Calculated properties

We ran one-shot HSE06 on r2SCAN+rVV10 orbitals and geometries on a freestanding Hf₀.₅Zr₀.₅O₂ membrane with (1̄11) faces and 5 cation layers, derived from the monoclinic P21/c polymorph (Hf and Zr on alternating planes, each surface covered with 3 H₂O per 44 Å² cell) (remark: not checked against measurements) and found that its E_rel w.r.t. monoclinic P21/c bulk and H₂O(g) at 0 K is -18.0 meV per cation.